compound & system & functional & remark & result \\
\hline
bare Pt(111) & ordered monolayer of the amine C4H11N (R-NH2 → RNH2*, R = butyl), 3.75 molecules per nm², 1 per cell & rev-vdW-DF2 & - & number of gauche defects in the chains 0 per cell; number of adsorbate–surface bonds averaged over the molecules 1 per molecule; adsorbate–surface N–Pt bond length 2.16 Å \\
Br_S-doped cubic ZnS (F-43m) at 6.25% S-site occupancy (1.6×10^21 cm^-3) & neutral dopants in a periodic supercell, undoped r2SCAN lattice parameters, without SOC & LAK on r²SCAN geometries & the same calculation in HSE06 missed its lab check; the Fermi level is uncertain; the sampled k-points may miss some valleys & Fermi level relative to the valence band maximum 4.254 eV; absorption-edge blueshift 1.211 eV \\
bond scission SiCl4* → SiCl3* + Cl* on Ni/Si-terminated NiSi(111) bearing 1.9 coadsorbed dimethylaminopropoxide (dmap) per nm² & 1.54 nm² cell, dmap: 1-dimethylamino-2-propoxide & harmonic transition-state theory on r²SCAN+rVV10//rev-vdW-DF2 & the same calculation in rev-vdW-DF2 missed its lab check on clean surfaces' barriers; the layer has a lower arrangement that the search missed; DFT didn't follow the whole path; may be too fast, as any rise to the separated fragments isn't counted & log10 of the forward rate constant in s⁻¹ at 200 °C 9.4; log10 of the forward rate constant in s⁻¹ at 300 °C 9.9; log10 of the forward rate constant in s⁻¹ at 400 °C 10.2; log10 of the probability of reaction per impinging gas molecule at 300 °C, provided the layer does not block it -2.3 \\
diffusion of the pair of substitutional P and a vacancy on Si sites in bulk fluorite NiSi2 & - & DFT-PBEsol & not checked against measurements & energy barrier for migration 1.32 eV \\
gaseous BMeI & name: iodo(methyl)boron & binary-encounter-Bethe (BEB) theory on G0W0 levels//ωB97X-D3(BJ) & not checked against measurements & total electron impact ionisation cross-section at 50 eV 10.7 Å²; total electron impact ionisation cross-section at 70 eV 10.8 Å²; total electron impact ionisation cross-section at 100 eV 9.98 Å²; total electron impact ionisation cross-section at 200 eV 7.41 Å²; total electron impact ionisation cross-section at 500 eV 4.13 Å²; total electron impact ionisation cross-section at 1000 eV 2.45 Å² \\
bare β-Ga2O3(010) & surface Ga atom (bonded to 3 O, and to Cl of the adsorbate; 0.3 Å below the adsorbate-free surface's top heavy atom) beside reacted MoO2Cl2 (split into ClMoO2 (on Ga and O) and Cl (on Ga)), coverage 0.73 per nm² & r²SCAN+rVV10 & the surface is metastable, as it has a lower form; other products may be lower & min. Ga-O bond distance 1.77 Å; longest Ga-O bond distance 1.95 Å; Ga(surface)-Cl(adsorbate) bond distance 2.17 Å \\
SnS-type SiTe monolayer & optimized from a polar starting geometry & DFT (LDA) & not checked against measurements; another form is lower than the polar one & armchair lattice constant 4.131 Å; unit-cell length along the zig-zag direction 4.047 Å; thickness t between the top and bottom planes of atoms 2.90 Å; off-centre shift of the cations in the armchair direction 0.220 Å \\
N on Ge's site with added H near the interface of pseudomorphic Si0.5Ge0.5 on Si(001) & distance from interface 1 into the Si0.5Ge0.5: 3.1 Å & DFT-HSE06 & one site in one model; the passivant doesn't stay bonded at the defect & total spin magnetic moment (q = 0) 0.00 Bohr magnetons \\